DFT results

Crystal	Case	Method	Remark	Thermodynamic transition level ε(+2/+1) relative to the valence band maximum of amorphous Si$_3$N$_4$ [eV]	E$_C$ − E$_t$ (+2/+1, a-Si$_3$N$_4$) [eV]	Thermodynamic transition level ε(+2/+1) relative to the valence band maximum of amorphous SiO$_2$ [eV]	E$_C$ − E$_t$ (+2/+1, a-SiO$_2$) [eV]
extra O atom at an interstitial site near the SiO$_2$/Si$_3$N$_4$ interface	on the a-Si$_3$N$_4$ side, 1.5 Å from interface 2, bonds to Si: 3 at charge +2, 2 at charge -2	HSE06	one site in one model; one charge is only metastable; the glass itself may hold the carrier; includes a wider rearrangement of the stack; the defect moves or rebonds away from this site; this method missed its lab check	-0.12	4.56	2.21	5.26